Calculated properties

melt-quenched amorphous InGaZnO4 (quench rate 3 K/ps), O atom (bonded to 3 In and 1 Ga; 3.05 Å from the defect) at an O vacancy (charge +2; the missing O was bonded to 1 In, 1 Ga and 1 Zn; nearest metals Zn at 2.2 Å, Ga at 2.5 Å, In at 2.7 Å, Ga at 3.2 Å and In at 3.4 Å)
functional: LAK on r²SCAN geometries
remark: such values missed their lab check; a learned potential made the glass
quadrupole coupling C_Q of ¹⁷O: -2.35 MHz

one gallium atom on an unsupported 1T-phase PtS2 monolayer with one sulfur vacancy on the upper side, where it lands from below
functional: r²SCAN+rVV10
remark: this method missed its lab check
height above the sheet's mid-plane: -2.91 Å

clean RuAl(110) slab, surface Ru atom (bonded to H, 6 Al and 4 Ru, and to Ge of the adsorbate; 0.1 Å above the adsorbate-free surface's top heavy atom; one of 2 alike) beside reacted GeH4 (split into GeH2 (on Ru) and 2 × H (on Ru)), coverage 1.00 per nm²
functional: PBEsol ΔSCF on r²SCAN+rVV10 geometries
remark: its lab check passed, but had no case like this; its calibration, in a metal, may not carry over; other products may be lower
core-level Ru 3d5/2 binding energy (from the Fermi level, calibrated to one measured line): 278.88 eV

MgO (Fm-3m), (110) surface, 16.3 Å slab, relaxed in the 1×1 cell, cut between atomic planes 1.48 Å apart, with Mg and O outermost on both sides, for the O atom 1.42 Å below the outermost atom
functional: DFT (r2SCAN)
outward displacement from the bulk site: 0.02 Å
lateral displacement from the bulk site: 0.00 Å
Bader charge: -1.68 e
shortest O-Mg distance: 1.995 Å

sapphire (Al2O3), Zn_{Al}–H_{i} pair, charge 0, C1 symmetry, atom: the defect's H, with 1 O as neighbours
functional: DFT (r2SCAN)
distance H···O (to the nearest acceptor that the O-H faces): 1.75 Å
distance O···O (to the nearest acceptor that the O-H faces): 2.71 Å
angle O-H···O (to the nearest acceptor that the O-H faces): 163 degrees

gaseous MoOCl(NEtMe), name: chloro(ethylmethylamido)oxomolybdenum
functional: ωB97M-V//ωB97X-D3(BJ)
remark: the singlet is spin-contaminated, so the true gap may differ much; a ground state's spin is unsure
electronic energy of the singlet relative to the triplet: 0.06 eV

AlN (P63mc), wurtzite structure, in tension along [10-11], other stresses relaxed
functional: RPBE
true tensile stress (at 15% tensile strain): 35.7 GPa
true tensile stress (at 17.5% tensile strain): 38.8 GPa
true tensile stress (at 19% tensile strain): 39.3 GPa
true tensile stress (at 19.7% tensile strain): 39.3 GPa
true tensile stress (at 20% tensile strain): 39.1 GPa
true tensile stress (at 20.6% tensile strain): 38.4 GPa

a-SiO2 (4.1 OH/nm²), reaction O-H* + MoCl5 → O-MoCl4* + HCl at a full inhibitor layer of butyl(dimethylamino)dimethylsilane (bound by SiMe2(nBu)(NMe2) + H* → SiC6H15* + C2H7N; 2.1 per nm²), 1.45 nm² cell
functional: HSE06-D3(BJ)//r²SCAN+rVV10
remark: not checked against measurements; one patch of a glass that a learned potential made; the slab has a lower form
reaction energy (from the separated reactants to the adsorbed products): 0.40 eV
reaction energy (from the separated reactants to the separated products): 0.10 eV

oxygen vacancy with incorporated nitrogen near the interface between amorphous HfO2 and the amorphous InGaZn4O7 beneath it, 0.2 Å into the amorphous HfO2 from interface 1
functional: HISS
remark: one site in one model; the defect moves or rebonds away from this site; a lower structure may be missing; includes a wider rearrangement of the stack; not checked against measurements
passivation reaction energy (negative if exothermic) exchanging atoms with N2 molecules (Fermi level at mid-gap of amorphous InGaZn4O7): 4.13 eV
passivation reaction energy (negative if exothermic) from NH3, releasing 3/2 H2 (Fermi level at mid-gap of amorphous InGaZn4O7): 5.36 eV

MoP (P-6m2), free-standing 1.11 nm thick (0001) film, 7 atomic layers, both faces Mo-terminated, with 5.5 O atoms/nm² adsorbed in an ordered layer on the top face, 300 K, current along [1-100]
functional: RPBE on rescaled r²SCAN geometries
remark: not checked against measurements
ballistic conductance per width (Fermi level shifted by -0.2 eV): 9.98 G₀/nm
ballistic conductance per width (Fermi level shifted by -0.1 eV): 9.44 G₀/nm
ballistic conductance per width (Fermi level shifted by +0.1 eV): 6.74 G₀/nm
ballistic conductance per width (Fermi level shifted by +0.2 eV): 6.74 G₀/nm

clean TiN(100) slab, surface Ti atom (bonded to 5 N, and to F of the adsorbate; 0.1 Å below the adsorbate-free surface's top heavy atom; one of 2 alike) beside intact adsorbed hexafluorobutadiene, coverage 0.86 per nm²
functional: r²SCAN ΔSCF on r²SCAN+rVV10 geometries
remark: its lab check passed, but had no case like this; partly dissociated, with a bond stretched by over 18%; its calibration, in a metal, may not carry over; at best metastable, as a reacted form is lower
core-level Ti 2p3/2 binding energy (from the Fermi level, calibrated to one measured line): 455.04 eV

isolated neutral Xe–La atom pair, lowest electronic state found, relative to the separate atoms
functional: scalar-relativistic PBE0
remark: not checked against measurements
interaction energy (0.8 Å apart): 804.7 eV
interaction energy (0.9 Å apart): 520.7 eV
interaction energy (1 Å apart): 346.6 eV
interaction energy (1.1 Å apart): 240.0 eV
interaction energy (1.2 Å apart): 171.1 eV
interaction energy (1.3 Å apart): 123.7 eV

F-43m phase of InP with Ge-for-P substitution at 6.25% of the P positions (doping level 1.2×10²¹ cm⁻³), periodic array of neutral dopants, at the undoped r2SCAN+rVV10 lattice, no spin-orbit coupling
functional: LAK on r²SCAN geometries
remark: not checked against measurements
number of free holes per dopant: 1

gas-phase dissociative electron attachment e⁻ + Al(CH2Ph)Cl2 → AlCl2⁻ + CH2Ph
functional: r²SCAN-D4//ωB97X-D3(BJ)
remark: not checked against measurements
thermochemical threshold energy at 0 K: 0.63 eV

gas-phase dissociation CH2FCH=CH2⁻ (in loosely held pieces) → CH2FCHCH + H⁻, parent molecule: 3-fluoropropene
functional: ωB97M-V//ωB97X-D3(BJ)
remark: not checked against measurements; the ion is at best metastable
dissociation energy at 0 K: 3.76 eV

polar orthorhombic ZrO2, Pd_{Zr} center
functional: r²SCAN with HSE06 band edges
zero phonon line (hole capture at charge -2): 2.80 eV
relaxation energy (hole capture at charge -2): 1.12 eV
mean phonon energy (hole capture at charge -2): 40 meV
lower bound on the Huang Rhys factor (hole capture at charge -2): 28.1
classical barrier to nonradiative capture (hole capture at charge -2): 0.62 eV
emission width at 300 K (hole capture at charge -2): 0.62 eV

amorphous In-Ga-Zn oxide (In:Ga:Zn = 1:2:1), O vacancy (charge +1; the missing O was bonded to 1 In, 2 Ga and 1 Zn; nearest metals Ga at 1.8 Å, In at 1.9 Å, Ga at 2.1 Å, Zn at 2.5 Å and Zn at 3.5 Å)
functional: hybrid DFT (HSE06)
remark: not checked against measurements; a learned potential made the glass
energy relative to the mean of the two neighbouring charge states (positive if this form is never stable): 1.34 eV

InF3(01-12), reaction In(CH3)2* + F* → In vacancy + InF(CH3)2(g) at a top In atom (originally bonded to 6 F), 1.17 nm² cell
functional: HSE06-D3(BJ)//r²SCAN+rVV10
remark: not checked against measurements; a state may be metastable
desorption energy of the etch product: 2.71 eV

Si(100)-(2×1), with one NH2 and one H on each dimer, and every NH2 on the same side of the row, band of the antisymmetric Si-N stretch of NH bonded to two Si (one mode per cell) at the reacting site after the step N-H* + SiMe3(NMe2) → N-SiMe3* + HNMe2, 1.2 nm² cell
functional: rev-vdW-DF2
remark: not checked against measurements; the product may have lower forms
infrared intensity (per cell, field normal to the surface): 110 km/mol

gas-phase reaction PdI → Pd + I
functional: PBE0-D3(BJ)
Pd-I distance to the leaving ligand in the reactant: 2.519 Å
total Wiberg-Mayer bond order to the leaving ligand: 0.88
relaxed force constant of the bond that breaks: 156 N/m
Bader charge on the leaving ligand in the reactant: -0.32 e
electronic dissociation energy to unrelaxed fragments: 229 kJ/mol

gaseous n-C6H14, name: hexane
functional: CCSD(T)//ωB97X-D3(BJ)
vertical ionization energy: 10.99 eV
adiabatic ionization energy: 9.97 eV

tungstenite (WS2) (P6_3/mmc), O_{i} center, with the pure elements as reservoirs
functional: hybrid DFT (HSE06)
remark: a lower state may be missing; not checked against measurements
formation energy with Fermi level in mid gap: 0.26 eV
most stable charge with Fermi level in mid gap: 0.00 e
formation energy with Fermi level at valence band top (charge 0): 0.26 eV

alpha-TeO2 (P41212), P on Te's site
functional: r²SCAN with HSE06 band edges
remark: a charge may not be stable; such peaks were too low in GaN; this method missed its lab check on levels
emission peak if radiative (hole capture at charge -1): 1.69 eV

zinc-blende BAs, Ni_{B} center, charge -1, 2 unpaired electrons, no free-carrier scattering
functional: HSE06 (partly with r²SCAN force constants) + T-matrix and Boltzmann transport
remark: the same calculation in r2SCAN missed its lab check on dopants that give free carriers; leaves out scattering by the defect's spin or reorientation; rough, as it's largely extrapolated to long waves; from a small supercell, whose images affect the defect strongly; rough, as an atom is too loosely held to be harmonic
lattice thermal conductivity at 300 K (1e21 defects/cm³): 10.1 W/(m K)

CaPb3 (Pm-3m), r2SCAN structure
functional: LAK + Boltzmann transport with a constant relaxation time
remark: the same calculation in r2SCAN missed its lab check on Hall coefficients for a constant mean free path; the lattice has imaginary phonons at 295 K in one or more functionals
ordinary weak-field Hall coefficient at 295 K (negative if electron-like): -8.78 ×10⁻¹⁰ m³/C

Σ9 (114)[1-10] symmetric tilt grain boundary in diamond-cubic Ge
functional: hybrid DFT (HSE06)
remark: not checked against measurements; a lower structure may exist; may depend on the cell's size; the boundary is a wide layer
work of separation: 1.99 J/m²

the aqueous cleavage of the Si-N bond of Si(OH)3-NH2 (a cluster model of silicon nitride) by HF2⁻, 3 further explicit waters, etchant at 1 mol/L, associative path
functional: PBE0-D3(BJ)/SMD//B3LYP-D4
remark: this method missed its lab check; ωB97M-V's Si-N barriers are far below those from measured etch rates
Gibbs energy barrier at 25 °C (largest rise from the reactants or any minimum reached first): 31.4 kJ/mol
log10 of the Eyring rate per bond in s⁻¹ (25 °C, 1 mol/L of etchant): 7.3

C14 Laves phase Na2Ba (P6_3/mmc), r2SCAN structure
functional: DFT (PBEsol)
remark: a lower, magnetic state may exist
mean Fermi velocity: 3.33 ×10⁵ m/s

the gas-phase dissociative ionization e⁻ + AlFI2 → AlFI⁺ + I + 2 e⁻
functional: ωB97M-V//ωB97X-D3(BJ)
remark: not checked against measurements
thermochemical threshold energy at 0 K: 11.07 eV

cyclo[CCHCHCHCH] adsorbed on Si-terminated C54-TiSi2(111) precovered with 8.8 Si per nm², 1.36 nm² cell
functional: rev-vdW-DF2
shortest bond from adsorbate C to surface Si: 1.89 Å
longest C-C bond length within the adsorbate: 1.48 Å
C-H bond length within the adsorbate: 1.09 Å

a-In–Ga–Zn–O with cation ratio In:Ga:Zn = 4:2:3, O atom (bonded to 2 In and 1 Ga; 2.62 Å from the defect) at an O vacancy holding two H (charge +2; as one H on metal and a hydroxyl; the missing O was bonded to 3 In; nearest metals In at 2.1 Å, In at 2.5 Å, Zn at 2.8 Å, In at 2.9 Å and Zn at 3.4 Å)
functional: LAK on r²SCAN geometries
remark: such values missed their lab check; a learned potential made the glass
quadrupole coupling C_Q of ¹⁷O: 5.23 MHz

aqueous conversion of [Cu(NCS)(H2O)3] (distorted tetrahedral, singlet, ligand bound by 1 N) to [Cu(NCS)(H2O)] (linear, singlet, ligand bound by 1 N), balanced by liquid water; ligand, in any protonation state: thiocyanate
functional: ωB97M-V/SMD//B3LYP-D4 with no outer waters
remark: not checked against measurements
standard Gibbs energy change at 25 °C: -12.6 kJ/mol